DFT-r2SCAN predicts that lithium rhodate(IV) (space group Fddd) has a NN Rh–O separation of 2.00 Å and a NN Li–O separation of 2.06 Å.
r2SCAN+rVV10 gives Rb3NaU2Se6 (space group C2/m) a magnetic polarization J of 0.13 T and a spin polarisation at the Fermi level of 100 %.
r2SCAN+U gives Li6CoF8 (space group Fm-3m) a magnetic moment per atom of 0.00 μB/atom.
r2SCAN+U predicts that CuFeCrO4 (space group P4_122) has a formation enthalpy of -1.66 eV/atom.
DFT-r2SCAN predicts that La2NiZn5 (space group Cmcm) has a NN Ni–Zn separation of 2.47 Å, a shortest Zn–Zn distance of 2.49 Å, a NN La–Ni separation of 3.04 Å and a NN La–Zn separation of 3.09 Å.
DFT-r2SCAN gives RhIrGaAl (space group F-43m) an interband ε2 at 0.5 eV of 22, an interband ε2 at 0.75 eV of 25, an interband ε2 at 1 eV of 24, an interband ε2 at 1.25 eV of 22, an interband ε2 at 1.5 eV of 19 and an interband ε2 at 2 eV of 14.
DFT-r2SCAN gives recoil-free γ-ray resonance absorption by ruthenium-99 in NiRu2IrAl4 (space group R-3m) a chemical isomer shift of Ru relative to ruthenium metal of -0.42 mm/s, a nuclear quadrupole coupling constant of ruthenium of 0.04 mm/s, a main component Vzz of the EFG tensor at Ru of 0.51 ×10²¹ V/m² and a quadrupole asymmetry parameter for ruthenium of 0.00.
r2SCAN+rVV10 gives Sr2BiGaS5 (space group Cmc2_1) a ΔE(VB1–VB2) of 0.10 eV.